Within r2SCAN+rVV10, monoclinic HfPu2Se6Tl3 [No. 12] is found to have a mean Tl Bader volume of 30.5 Å3, a mean Pu Bader volume of 22.2 Å3, a mean Hf Bader volume of 13.9 Å3 and a mean Se Bader volume of 31.7 Å3.
Within r2SCAN, monoclinic Al4La5 [No. 12] is found to have a mean La Bader volume of 27.2 Å3 and a mean Al Bader volume of 29.8 Å3.
LaCo2B2C [I4/mmm] was studied in r2SCAN, where its mean La Bader volume equals 18.1 Å3, its mean Co Bader volume equals 12.2 Å3, its mean B Bader volume equals 7.2 Å3 and its mean C Bader volume equals 13.5 Å3.
monoclinic C14H20O5 [No. 4] was studied in r2SCAN+rVV10, where its mean C Bader volume equals 8.7 Å3, its mean H Bader volume equals 5.6 Å3 and its mean O Bader volume equals 14.3 Å3.